Computed values

r²SCAN run on amorphous Fe56Si20B24 (remark: a learned potential made the glass) finished: vibrational specific heat (harmonic, T = 500 K) = 0.586 kJ/(kg K), vibrational specific heat (harmonic, T = 600 K) = 0.599 kJ/(kg K)